Computed values

formula & symmetry & case & functional & remark & result \\
\hline
GaN & - & Zn-B pair (ZnGa–BGa), charge 0, spin 1/2, about C1 symmetry, nucleus: N with 3 Ga at 1.93 to 1.94 Å, with the most spin & r2SCAN on HSE06 geometries & - & quadrupole coupling eQVzz/h of ¹⁴N 4.08 MHz; net spin on the atom (in its Voronoi cell) 0.779 electrons \\
AlN & - & Zr-B pair (ZrAl–BAl), charge -1, spin 1, about Cs symmetry, nucleus: N with 1 B at 1.45 Å, 2 Al at 1.91 Å and 1 Zr at 2.13 Å, 2.13 Å from the atom with the most spin & DD-PBE0 on HSE06 geometries & sensitive to the k-mesh; the sign means little, as η is near 1 & quadrupole coupling eQVzz/h of ¹⁴N -0.68 MHz \\
BN & F$\bar{4}$3m, cubic & Si-C pair (SiB–CB), charge +1, spin 1/2, about Cs symmetry, nucleus: N with 2 B at 1.49 Å and 1 Si at 1.63 Å, 2.07 Å from the atom with the most spin & r2SCAN on HSE06 geometries & this charge is never the stable one & quadrupole coupling eQVzz/h of ¹⁴N -1.51 MHz; net spin on the atom (in its Voronoi cell) 0.135 electrons \\